Hf6AgHg in Pm-3, (221) surface / r2SCAN+rVV10 / vacuum work function: 3.75 eV